rock-salt TiN (space group Fm-3m) / DFT (PBE) / density: 5.362 g/cm³ / mean distance to the nearest neighbour: 2.124 Å / lattice constant a: 4.248 Å / mean distance from the Ti site to its 6 nearest neighbours: 2.124 Å [experimental value: density = 5.3 g/cm³, a = 4.246 Å (cubic, 298 K)]